Formula, Space group, Functional, Compression modulus [GPa]
orthorhombic SnMgCe, #62, DFT (PBEsol), 54